Calculated properties

[DFT (r2SCAN)] V2CH2 [P-3m1]: magnetization M = 0.00 μB/atom
[DFT (r2SCAN)] NbInSi [P4/nmm]: magnetization M = 0.00 μB/atom
[DFT (r2SCAN)] HfOS [P213]: magnetization M = 0.00 μB/atom
[r²SCAN+rVV10] Pr2RuI2 [P-3m1] (remark: 4f moments left out): magnetization M = 0.00 μB/atom